Calculated properties

1. potassium dawsonite (KAl(CO3)(OH)2): DFT-HSE06 theoretical band gap 7.40 eV
2. elpasolite K2LiScF6 [Fm-3m, cubic]: DFT-HSE06 theoretical band gap 9.50 eV